Calculations on the reaction NbH3Cp2* + H* → NbH3(Cp)* + CpH* on Si-terminated NbSi2(10-12) with harmonic transition-state theory on RPBE//rev-vdW-DF2 (remark: the surface itself rearranges; the saddle is only one stage's, and another may be higher; the barrier may be far too high, as the path may not begin at the reactant's lowest pose; DFT didn't follow the whole path) yield a log10 of the backward rate constant in s⁻¹ (300 °C, per site at unit coverages) of -11.7.